## In-Ga-Zn oxide (amorphous, 5:1:3 metal atomic ratio), Ga atom (bonded to 4 O; 2.97 Å from the defect) at interstitial H (charge -1; as H on metal; nearest metals Zn at 1.6 Å, Zn at 1.7 Å, Zn at 2.9 Å, In at 2.9 Å and Ga at 3.0 Å)
r2SCAN meta-GGA results
remark: not checked against measurements; a learned potential made the glass; usually not the lowest form at this charge; without the cell's charged background, about 0.2 eV higher per unit of positive charge; with the core hole its sign may differ
initial-state chemical shift of the Ga 1s binding energy from its mean in the defect-free film: -0.44 eV
Ga 1s BE shift (initial state only, same atom, defective minus pristine): -0.29 eV

## amorphous InGaZnO4 with a low mass density of 4.75 g cm⁻³, Ga atom (bonded to 5 O; 3.44 Å from the defect) at an O vacancy (charge +2; the missing O was bonded to 1 In, 1 Ga and 2 Zn; nearest metals Zn at 2.0 Å, Ga at 2.1 Å, Zn at 2.1 Å, In at 2.9 Å and Zn at 3.1 Å)
r2SCAN meta-GGA results
remark: not checked against measurements; a learned potential made the glass; without the cell's charged background, about 0.2 eV higher per unit of positive charge; with the core hole its sign may differ
initial-state chemical shift of the Ga 1s binding energy from its mean in the defect-free film: -0.11 eV
Ga 1s BE shift (initial state only, same atom, defective minus pristine): 0.00 eV

## In-Ga-Zn oxide (amorphous, 2:3:1 metal atomic ratio), Ga atom (bonded to 4 O; 3.96 Å from the defect) at an O vacancy holding one H (charge +1; as H on metal; the missing O was bonded to 1 In, 2 Ga and 1 Zn; nearest metals Ga at 2.0 Å, Ga at 2.2 Å, Zn at 2.2 Å, In at 2.6 Å and Ga at 2.9 Å)
r2SCAN meta-GGA results
remark: not checked against measurements; a learned potential made the glass; includes a lasting rearrangement of the glass; without the cell's charged background, about 0.2 eV higher per unit of positive charge; with the core hole its sign may differ
initial-state chemical shift of the Ga 1s binding energy from its mean in the defect-free film: -0.31 eV
Ga 1s BE shift (initial state only, same atom, defective minus pristine): 0.24 eV

## non-crystalline In-Ga oxide of metal composition In:Ga = 1:5, Ga atom (bonded to 4 O and 1 H; to 5 O without the defect; 2.03 Å from the defect) at an O vacancy holding two H (charge +2; as one H on metal and a hydroxyl; the missing O was bonded to 1 In and 3 Ga; nearest metals Ga at 1.9 Å, Ga at 2.2 Å, Ga at 2.3 Å, In at 2.5 Å and Ga at 3.6 Å)
r2SCAN meta-GGA results
remark: not checked against measurements; a learned potential made the glass; without the cell's charged background, about 0.2 eV higher per unit of positive charge; with the core hole its sign may differ
initial-state chemical shift of the Ga 1s binding energy from its mean in the defect-free film: 0.57 eV
Ga 1s BE shift (initial state only, same atom, defective minus pristine): 0.43 eV

## non-crystalline Ga-Zn oxide of metal composition Ga:Zn = 2:1, Ga atom (bonded to 4 O; 3.37 Å from the defect) at an O vacancy holding one H (charge +1; as H on metal; the missing O was bonded to 2 Ga and 1 Zn; nearest metals Ga at 1.8 Å, Zn at 2.2 Å, Ga at 2.8 Å, Ga at 3.1 Å and Ga at 3.3 Å)
r2SCAN meta-GGA results
remark: not checked against measurements; a learned potential made the glass; without the cell's charged background, about 0.2 eV higher per unit of positive charge; with the core hole its sign may differ
initial-state chemical shift of the Ga 1s binding energy from its mean in the defect-free film: -0.21 eV
Ga 1s BE shift (initial state only, same atom, defective minus pristine): 0.00 eV

## In-Ga-Zn oxide (amorphous, 1:1:4 metal atomic ratio), Ga atom (bonded to 4 O; 3.81 Å from the defect) at an O vacancy (charge 0; the missing O was bonded to 1 In, 1 Ga and 2 Zn; nearest metals Ga at 1.6 Å, Zn at 1.7 Å, In at 2.4 Å, Zn at 2.6 Å and Zn at 3.3 Å)
r2SCAN meta-GGA results
remark: not checked against measurements; a learned potential made the glass; with the core hole its sign may differ
initial-state chemical shift of the Ga 1s binding energy from its mean in the defect-free film: 0.43 eV
Ga 1s BE shift (initial state only, same atom, defective minus pristine): -0.09 eV

## In-Ga-Zn oxide (amorphous, 2:1:3 metal atomic ratio), Ga atom (bonded to 4 O; 2.01 Å from the defect) at an O vacancy (charge 0; the missing O was bonded to 1 In, 1 Ga and 2 Zn; nearest metals Zn at 1.7 Å, In at 1.7 Å, Ga at 2.0 Å, Zn at 2.4 Å and Zn at 3.5 Å)
r2SCAN meta-GGA results
remark: not checked against measurements; a learned potential made the glass; it may ionize in a larger cell; includes a lasting rearrangement of the glass; with the core hole its sign may differ
initial-state chemical shift of the Ga 1s binding energy from its mean in the defect-free film: 0.22 eV
Ga 1s BE shift (initial state only, same atom, defective minus pristine): 0.14 eV

## amorphous In-Ga-Zn oxide (In:Ga:Zn = 5:1:6), Ga atom (bonded to 4 O; 3.94 Å from the defect) at an O vacancy holding one H (charge -1; as H on metal; the missing O was bonded to 2 In and 2 Zn; nearest metals Zn at 2.0 Å, Zn at 2.1 Å, In at 2.1 Å, In at 2.3 Å and In at 3.7 Å)
r2SCAN meta-GGA results
remark: not checked against measurements; a learned potential made the glass; metals trap two of the electrons, and in HSE06 such forms are almost never as stable as charge +1; includes a lasting rearrangement of the glass; without the cell's charged background, about 0.2 eV higher per unit of positive charge; with the core hole its sign may differ
initial-state chemical shift of the Ga 1s binding energy from its mean in the defect-free film: -0.35 eV
Ga 1s BE shift (initial state only, same atom, defective minus pristine): -0.19 eV

## amorphous In-Ga-Zn oxide (In:Ga:Zn = 2:1:1), Ga atom (bonded to 5 O; 3.94 Å from the defect) at an O vacancy (charge 0; the missing O was bonded to 3 In and 1 Zn; nearest metals Zn at 1.8 Å, In at 1.9 Å, In at 2.1 Å, In at 2.2 Å and In at 3.6 Å)
r2SCAN meta-GGA results
remark: not checked against measurements; a learned potential made the glass; includes a lasting rearrangement of the glass; with the core hole its sign may differ
initial-state chemical shift of the Ga 1s binding energy from its mean in the defect-free film: 0.07 eV
Ga 1s BE shift (initial state only, same atom, defective minus pristine): -0.15 eV

## non-crystalline Ga-Zn oxide of metal composition Ga:Zn = 5:1, Ga atom (with a share of the trapped electrons; neighbours O at 1.92, 1.92 and 1.93 Å; H at 2.15 Å; nearest metal Ga at 2.44 Å; 1.54 Å from the defect) at an O vacancy holding one H (charge -1; as H on metal; the missing O was bonded to 3 Ga; nearest metals Ga at 1.5 Å, Ga at 1.7 Å, Ga at 1.9 Å, Ga at 3.3 Å and Ga at 3.5 Å)
r2SCAN meta-GGA results
remark: not checked against measurements; a learned potential made the glass; metals trap two of the electrons, and in HSE06 such forms are almost never as stable as charge +1; without the cell's charged background, about 0.2 eV higher per unit of positive charge; with the core hole its sign may differ
initial-state chemical shift of the Ga 1s binding energy from its mean in the defect-free film: -0.04 eV
Ga 1s BE shift (initial state only, same atom, defective minus pristine): -0.03 eV

## amorphous Ga-Zn oxide (Ga:Zn = 1:2), Ga atom (bonded to 4 O; 3.93 Å from the defect) at an O vacancy holding one H (charge +1; as H on metal; the missing O was bonded to 4 Zn; nearest metals Zn at 1.8 Å, Zn at 2.0 Å, Zn at 2.5 Å, Zn at 3.0 Å and Ga at 3.0 Å)
r2SCAN meta-GGA results
remark: not checked against measurements; a learned potential made the glass; without the cell's charged background, about 0.2 eV higher per unit of positive charge; with the core hole its sign may differ
initial-state chemical shift of the Ga 1s binding energy from its mean in the defect-free film: -0.36 eV
Ga 1s BE shift (initial state only, same atom, defective minus pristine): 0.24 eV

## Ga2O3 in the amorphous phase, Ga atom (with a share of the trapped electrons; neighbours O at 1.86, 1.92 and 1.96 Å; nearest metal Ga at 2.49 Å; 1.59 Å from the defect) at an O vacancy (charge 0; the missing O was bonded to 3 Ga; nearest metals Ga at 1.6 Å, Ga at 1.6 Å, Ga at 1.9 Å, Ga at 3.4 Å and Ga at 3.5 Å)
r2SCAN meta-GGA results
remark: not checked against measurements; a learned potential made the glass; with the core hole its sign may differ
initial-state chemical shift of the Ga 1s binding energy from its mean in the defect-free film: 0.41 eV
Ga 1s BE shift (initial state only, same atom, defective minus pristine): 0.14 eV